DFT results

a-SiO2 (4.1 OH/nm²), etch step (*O)2Si(OH)2 + H2O(g) + H2O(g) → (*O)Si(OH)3 + *OH + H2O(g) (H2O breaking the Si-O back bond, with a second H2O as the proton's relay; once the site has reacted with 1 H2O), at the Si that starts bonded to O at 1.61, O at 1.63, O at 1.63 and O at 1.63 Å, whose 1.63 Å bond breaks, 1.45 nm² cell / HSE06-D3(BJ)//r2SCAN+rVV10 (remark: r2SCAN+rVV10 missed its lab check on barriers; a barrierless path may exist; one patch of a glass that a learned potential made; one site of one small amorphous model; the surface is metastable, as it has a lower form) / activation barrier (from the adsorbed state): 1.51 eV / transition-state energy (relative to the separated reactants): 0.14 eV / reverse barrier (from the adsorbed products): 0.86 eV
Si(110) covered by a monolayer of hydrogen (one atom bound to each uppermost Si), reaction Si-H* + PCl3 → Si-Cl* + PHCl2, 1.25 nm² cell / HSE06-D3(BJ)//r2SCAN+rVV10 (remark: r2SCAN+rVV10 missed its lab check on barriers) / activation barrier (from the adsorbed state): 1.88 eV / transition-state energy (relative to the separated reactants): 1.46 eV
H/Si(001)-(2×1), reaction Si3H8(g) + H* → Si2H5* + SiH4(g) (exchange with a surface group; the molecule's Si atom gives one of its own H atoms to the leaving group, and takes the surface's) at a surface Ge atom next to Ge, 2.36 nm² cell / ωB97M-V//r2SCAN+rVV10 with a CCSD(T) cluster correction (remark: not checked against measurements) / activation barrier (from the adsorbed state): 2.00 eV / transition-state energy (relative to the separated reactants): 1.38 eV / reverse barrier (from the adsorbed products): 2.28 eV / overall barrier (largest rise from any state to a later one, desorption included): 2.00 eV
beta-Si3N4 (0001) surface, 6.0 NH2/nm² + 6.0 NH/nm², reaction N-H* + SiMe3Cl → N-SiMe3* + HCl (first ligand exchange), 1.50 nm² cell / ωB97M-V//r2SCAN+rVV10 (remark: r2SCAN+rVV10 missed its lab check on barriers) / activation barrier (from the adsorbed state): 1.10 eV / transition-state energy (relative to the separated reactants): 0.63 eV / reverse barrier (from an intermediate): 0.53 eV / overall barrier (largest rise from any state to a later one, desorption included): 1.10 eV